detailed balance with unit sticking on r2SCAN+rVV10//rev-vdW-DF2 run on SiF₂(CH₃)₂ adsorbate on Ru(0001) (remark: the same calculation in rev-vdW-DF2 missed its lab check on binding energies) finished: log10 of the desorption rate constant in s⁻¹ (200 °C) = 10.2, log10 of the desorption rate constant in s⁻¹ (300 °C) = 11.1, log10 of the desorption rate constant in s⁻¹ (400 °C) = 11.7
PBEsol + Boltzmann transport run on orthorhombic dinickel silicide in Pnma (remark: the same calculation in r2SCAN missed its lab check) finished: phonon-limited resistivity at 673 K (along a) = 40.1 μΩ cm, phonon-limited resistivity at 673 K (along b) = 34.4 μΩ cm, phonon-limited resistivity at 673 K (along c) = 42.1 μΩ cm, phonon-limited resistivity at 673 K (averaged over directions) = 38.6 μΩ cm
PBEsol run on α-quartz SiO2(0001) with 9.7 F per nm², band of the Si-F stretch of F bonded to Si (the higher in wavenumber of 2 such; one mode per cell), 1.4 nm² cell (remark: not checked against measurements) finished: infrared intensity (per cell, field normal to the surface) = 440 km/mol
a collision-limit estimate on r2SCAN-D4//PBE0-D3(BJ) run on the gas-phase reaction Ag(dmae) → Ag + dmae, dmae: 2-dimethylaminoethoxo (remark: not checked against measurements) finished: log10 of an upper bound on the high-pressure rate constant in s⁻¹ (200 °C) = -3.4, log10 of an upper bound on the high-pressure rate constant in s⁻¹ (300 °C) = 0.1, log10 of an upper bound on the high-pressure rate constant in s⁻¹ (400 °C) = 2.6
DLPNO-CCSD(T)/CBS//B3LYP-D4 plus ωB97M-V/SMD solvation run on the aqueous cleavage of the B-O bond of B(OH)2-OSi(OH)3 (a cluster model of borosilicate glass) by acid hydrolysis with H3O⁺, 3 further explicit waters, etchant at 1 mol/L, associative path (remark: this method missed its lab check; probably too high, as the hydronium must stay beside the bond) finished: Gibbs energy of the reactant complex relative to the separated reactants (25 °C) = 35.7 kJ/mol, Gibbs energy of the first transition state relative to the separated reactants (B-O forms, 25 °C) = 65.0 kJ/mol, Gibbs energy of the first intermediate relative to the separated reactants (adduct, 25 °C) = 60.3 kJ/mol, Gibbs energy of the second intermediate relative to the separated reactants (adduct, 25 °C) = 68.0 kJ/mol, Gibbs energy of the third transition state relative to the separated reactants (B-O breaks and H transfer, 25 °C) = 83.1 kJ/mol, Gibbs energy of the product complex relative to the separated reactants (25 °C) = 39.8 kJ/mol
scalar-relativistic CCSD(T) run on isolated neutral Ne–Cr atom pair, spin treatment: unrestricted, state: lowest found (remark: unlike r2SCAN's) finished: net number of unpaired spins (1.6 Å apart) = 4
HSE06 run on zinc-blende SiGe in F-43m, Ir on Si's site, an ordered alloy, in its lowest form at each charge (remark: the same atoms are lower as another defect; the spin is unsure; not checked against measurements) finished: transition level above the valence band top at a hydrostatic volume change of -1.5% (0/-1) = 0.836 eV, transition level above the valence band top at a hydrostatic volume change of +1.5% (0/-1) = 0.847 eV, transition level above the valence band top at -2% biaxial strain in the (001) plane in the most favourable orientation (0/-1) = 0.649 eV, transition level above the valence band top at +2% biaxial strain in the (001) plane in the most favourable orientation (0/-1) = 0.597 eV, transition level above the valence band top at -1% strain under uniaxial stress along [110] in the most favourable orientation (0/-1) = 0.746 eV, transition level above the valence band top at +1% strain under uniaxial stress along [110] in the most favourable orientation (0/-1) = 0.742 eV
HSE06 run on MgO in Fm-3m, interstitial O, charge +1, spin 1/2, about C2h symmetry, nucleus: Mg with 6 O at 1.94 to 2.17 Å, 1.95 Å from the atom with the most spin, mean of 4 alike (remark: the isotropic part lacks core polarization) finished: isotropic ²⁵Mg hyperfine coupling a = 1.34 MHz, axial ²⁵Mg hyperfine coupling b (A∥ = a + 2b) = -0.28 MHz
LAK on r2SCAN geometries run on fluorine-doped SnO₂ (space group P42/mnm) with 2.08% of the oxygen substituted (1.1×10²¹ dopant atoms/cm³), neutral dopants in a periodic supercell, undoped r2SCAN lattice parameters, without SOC (remark: not checked against measurements) finished: band velocity relative to the undoped band's (corrected for the array's band folding, at the Fermi surface) = 0.99, spectral weight kept by the unfolded band (at the Fermi surface) = 98 %, share of the band on F (at the Fermi surface) = 0.8 %, share of the band on the replaced atom before doping (at the Fermi surface) = 0.9 %
PBEsol run on Gd-doped polar orthorhombic Hf₀.₅Zr₀.₅O₂ (Pca2₁) with Gd on 6.25% of cation sites and charge-compensating vacancies on 1.56% of O sites, ε_xx = ε_yy = -3% referred to the polar phase's (111) plane, this phase's own lowest-energy orientation, one SQS realization, Hf₁₅Zr₁₅Gd₂O₆₃ (remark: not checked against measurements) finished: energy relative to the polar Pca21 film = -1.1 meV per formula unit
PBE0-D3(BJ)//ωB97X-D3(BJ) run on the gas-phase dissociative electron attachment e⁻ + AlCl2(OMe) → AlCl(OMe) + Cl⁻ (remark: not checked against measurements) finished: thermochemical threshold energy at 0 K = 1.37 eV
DD-r2SCAN run on baddeleyite (zirconia), Si-for-Zr substitution (SiZr), net magnetization 1 μB (q = +1), 0 μB (q = 0), metastable geometry for q = +1 (remark: from an extrapolated curve; such barriers missed their lab check, and real ones can be far lower) finished: Marcus capture barrier (electron capture at charge +1) = 2.21 eV
rev-vdW-DF2 run on the reaction SiH2I2* → SiH2I* + I* on Si-terminated TaSi2(10-12) (remark: this method missed its lab check; it probably has a faster way to split) finished: activation barrier from the adsorbed reactant = 0.14 eV, energy of the transition state relative to the gas-phase reactant = -1.02 eV
rev-vdW-DF2 run on a bilayer of α-In2Se3-type Ga2S3 (fourfold side down) on α-In2Se3-type Ga2S3 (fourfold side up) in AcBbA CbBaC stacking, sites lettered from the bottom, anions in capitals (remark: not checked against measurements; sensitive to the choice of valence shells) finished: energy relative to AcBbA BaAcB stacking = -2.53 meV per unit cell, interlayer spacing between the facing atomic planes = 3.112 Å
r2SCAN+rVV10 run on a free-standing (100) film of 6 cation layers cut from polar orthorhombic (Pca21) Hf0.5Zr0.5O2, polar axis c, Hf and Zr in alternate planes, with 2 HCl taken up on each face per 26 Å² cell (remark: not checked against measurements) finished: spacing between cation layers 1 and 2 (counted from the polarization's positive face) = 2.644 Å, spacing between cation layers 2 and 3 (counted from the polarization's positive face) = 2.631 Å, spacing between cation layers 3 and 4 (counted from the polarization's positive face) = 2.628 Å, spacing between cation layers 4 and 5 (counted from the polarization's positive face) = 2.631 Å, spacing between cation layers 5 and 6 (counted from the polarization's positive face) = 2.648 Å
PBEsol run on NH₂/NH-terminated β-Si₃N₄(0001) (6.0 NH₂ nm⁻², 6.0 NH nm⁻²), band of the rock of NH2 bonded to Si (mixed with the bend of NH bonded to two Si; 7 modes per cell) at the reacting site before the step N-MoF5* + NH3 → N-MoF4(NH2)* + HF (earlier: MoF6 binds at N-H and loses F as HF; one surface proton had also moved), cell area 1.5 nm² (remark: not checked against measurements; less sure, as it couples to atoms that were held) finished: infrared intensity (per cell, field normal to the surface) = 21 km/mol
CCSD(T)//ωB97X-D3(BJ) run on the gas-phase dissociative ionization e⁻ + SiF2Br → SiFBr⁺ + F + 2 e⁻ (remark: not checked against measurements) finished: thermochemical threshold energy at 0 K = 14.47 eV
LC-ωPBE-D3(BJ)/SMD//B3LYP-D4 run on aqueous-phase H₂O₂ oxidation of the Si(OH)₃-SiH₃ cluster model of Si at its Si-Si bond, extra explicit H2O: 3, etchant: 1 mol/L, reaction type: multistep oxidation (remark: this method missed its lab check) finished: Gibbs energy of the reactant complex relative to the separated reactants (25 °C) = 22.7 kJ/mol, Gibbs energy of the first intermediate relative to the separated reactants (adduct, 25 °C) = 77.9 kJ/mol, Gibbs energy of the second intermediate relative to the separated reactants (adduct, 25 °C) = 63.3 kJ/mol, Gibbs energy of the third transition state relative to the separated reactants (Si-O forms, Si-Si breaks, O-O breaks and 2 H transfers, 25 °C) = 125.7 kJ/mol, Gibbs energy of the product complex relative to the separated reactants (25 °C) = -523.5 kJ/mol
HSE06 ΔSCF run on (001)Si/Si₃N₄ structure, Si atom (bonded to 1 H at 1.52 Å and 4 N at 1.80 to 1.92 Å; bonded to the added H; 1.5 Å into the amorphous Si3N4 from the interface) at interstitial H (charge -1; 1.1 Å into the amorphous Si3N4 from the interface) in a stack (remark: atoms' shifts narrowly missed their lab check; one small model of the interface; the frozen core made Si's shifts 12% too large in test molecules; includes this model's interface dipole) finished: core-level Si 2p binding-energy shift (relative to the mean line inside the Si without the defect) = 1.25 eV
transition-state theory with Eckart tunneling on ωB97M-V//ωB97X-D3(BJ) run on gas-phase formation of RhH(acac)(NH₂)(CO) from Rh(acac)(CO) and NH₃ via oxidative addition, acac: acetylacetonate (remark: this method missed its lab check on rates; may be far slower at low pressure; the pair may be trapped as a complex) finished: log10 of the rate constant in cm³ molecule⁻¹ s⁻¹ (100 °C, high-pressure limit) = -14.5, log10 of the rate constant in cm³ molecule⁻¹ s⁻¹ (200 °C, high-pressure limit) = -14.3, log10 of the rate constant in cm³ molecule⁻¹ s⁻¹ (300 °C, high-pressure limit) = -14.2, log10 of the rate constant in cm³ molecule⁻¹ s⁻¹ (400 °C, high-pressure limit) = -14.0
ωB97M-V/SMD//B3LYP-D4 with 12 explicit outer waters run on displacement of one H₂O from [Pd(H₂O)₄]²⁺(aq) by CH₂N₅⁻(aq) to form [Pd(CH₃N₅)(OH)(H₂O)₂]⁺(aq), ligand, in any protonation state: 5-aminotetrazolate (remark: this method missed its lab check; the method's mean absolute error on like measurements is 1.8 log units; a structure keeps a stray imaginary mode) finished: log10 of the binding constant at 25 °C = 8.6, standard Gibbs energy of reaction at 25 °C = -49.3 kJ/mol
PBEsol run on Co substituting for Si at the coincidence interface of B20 CoSi(001) with bcc Ta(110), one antisite atom in 1.15 nm², cells matched 6:15 at the surfaces, in-plane twist 1°, Ta strains 2.7% and -3.2% (remark: the same calculation in r2SCAN missed its lab check; an idealized interface, with no sites tried inside the Ta; a lower structure may exist; the interface was relaxed in a higher electronic state; the conductor would break within itself first) finished: Rice-Wang change in the work of separation per antisite atom (negative if embrittling) (antisite atom on the CoSi fracture surface) = 0.87 eV
r2SCAN-D4//ωB97X-D3(BJ) run on gas-phase dissociative ionization e⁻ + SiH3(hmds) → SiH3⁺ + hmds + 2 e⁻, hmds: bis(trimethylsilyl)amido (remark: not checked against measurements) finished: thermochemical threshold energy at 0 K = 12.55 eV
rev-vdW-DF2 run on adsorbed AlH(Me-amd) on the mixed Al/Ni-terminated NiAl(110) surface, Me-amd: N,N'-dimethylacetamidinate finished: net Bader charge on the adsorbate = 0.71 e, work function change on adsorption (one adsorbate per 0.94 nm²) = -1.65 eV, highest harmonic wavenumber of the adsorbate = 3053 cm-1